{"formula": "InSb2S4F", "case": "Mg substituting for Sb (Mg(Sb)) (5-fold site) in a sheet, 1 in every 8 substituted", "xc": "SevenNet-l3i5 (machine-learned potential)", "ΔE_sub [eV]": -1.98}
{"formula": "Fe5Al6", "sg": "C2/m", "case": "Co substituting for Fe (8-fold site), 1 in 15", "xc": "PBEsol", "ΔE_sub [eV]": -0.62}
{"formula": "β-Ti3Au", "case": "Ni substituting for Ti (Ni(Ti)), 1 in every 24 substituted", "xc": "rMS-RPBEl", "remark": "doubtful: it includes the strain energy of another functional's geometry", "ΔE_sub [eV]": 0.37}
{"formula": "CoPtZn2", "sg": "#123", "case": "Al substituting for Zn (Al(Zn)), 1 in every 16 substituted", "xc": "PBEsol", "ΔE_sub [eV]": -1.19}